{"compound": "La4SnSe3", "space_group": "I4/mmm, tetragonal", "method": "DFT (r2SCAN)", "density of electronic states g(E) within roughly 0.2 eV on either side of the Fermi level [states/eV per atom]": 0.427}
{"compound": "ordered WGe0.75Si1.25", "space_group": "Cm, monoclinic", "method": "LAK", "density of electronic states g(E) within roughly 0.4 eV on either side of the Fermi level [states/eV per atom]": 0.114}
{"compound": "PbCd2Se2Te", "space_group": "P3m1, trigonal", "method": "DFT (r2SCAN)", "mass density [g/cm3]": 7.443, "a-axis length [Å]": 4.219, "mean Cd-site bond distance (CN = 6) [Å]": 2.921}
{"compound": "Ta5WCr4", "space_group": "P4/mmm, tetragonal", "system": "at a pressure of 3 GPa", "method": "DFT-PBEsol", "density of electronic states g(E) within roughly 0.2 eV on either side of the Fermi level [states/eV per atom]": 0.901}
{"compound": "Ti2N2O", "space_group": "P-3m1, trigonal", "method": "DFT (LDA)", "remark": "doubtful: it includes the strain energy of another functional's geometry", "ΔH_f [eV atom⁻¹]": -2.12}
{"compound": "brannerite-type ZnV2O6", "system": "+1.5% (010) biaxial strain", "method": "DFT (r2SCAN)", "CBM effective mass [mₑ]": 1.72}
{"compound": "Ru2AgCu5", "space_group": "P3m1, trigonal", "system": "uniaxial strain ∥ [0001]: +3%", "method": "DFT (LDA)", "atomic volume [Å^3/atom]": 12.6}
{"compound": "Ni4Cu3Zn", "space_group": "I4/mmm, tetragonal", "system": "under biaxial strain of -2.4% in the (100) plane, other dimensions fixed", "method": "DFT (r2SCAN)", "remark": "doubtful: the average over energy may be far from the value at the Fermi level itself, and can even change the other way", "density of electronic states g(E) within roughly 0.2 eV on either side of the Fermi level [states/eV per atom]": 1.062}
{"compound": "Rb2NaFeBr6", "space_group": "Immm, orthorhombic", "system": "moments aligned in the same direction", "method": "optPBE-vdW", "total magnetic moment per atom [μB per atom]": 0.50}
{"compound": "VNbO4", "space_group": "P-4m2, tetragonal", "method": "PBEsol+SOC", "density of electronic states g(E) within roughly 0.2 eV on either side of the Fermi level [states/eV per atom]": 0.292, "highest spin moment of any atom [Bohr magnetons]": 1.737, "largest orbital moment magnitude on any atom [Bohr magnetons]": 0.034}
{"compound": "SnSi5C6", "space_group": "R3", "method": "DFT (r2SCAN)", "atomic volume [Å^3/atom]": 11.2}
{"compound": "Ta4RuCo7", "space_group": "P2/m, monoclinic", "method": "DFT-PBEsol", "density of electronic states g(E) within roughly 0.4 eV on either side of the Fermi level [states/eV per atom]": 1.391, "spin polarization ratio near the Fermi energy [%]": -7.67, "highest spin moment of any atom [Bohr magnetons]": 0.359}